Simulation summary

amorphous InGaZnO4 with a low mass density of 4.75 g cm⁻³, O atom (bonded to 1 In, 1 Ga and 1 Zn; 4.00 Å from the defect) at interstitial H (charge +1; as a hydroxyl; nearest metals Zn at 2.3 Å, Zn at 2.4 Å, In at 2.6 Å, Zn at 2.7 Å and Ga at 2.9 Å)
functional: DFT (r2SCAN)
remark: such values missed their lab check; a learned potential made the glass
NQCC C_Q for ¹⁷O: 5.08 MHz
quadrupolar asymmetry: 0.28